We ran GGA-PBEsol on Tl3CeF6 (Fm-3m) and found that its lattice constant a is 9.659 Å, its density is 6.391 g/cm³, its mean distance to the nearest neighbour is 2.502 Å, its shortest distance from Ce to its first shell of neighbours is 2.224 Å and its longest distance from Ce to its first shell of neighbours is 2.224 Å.
When a sheet of HgPSe2S is calculated with GGA-PBEsol, the lattice constant a is 6.334 Å, the lattice constant b is 6.495 Å, the mean distance to the nearest neighbour is 2.207 Å and the height between the outermost atoms is 3.963 Å.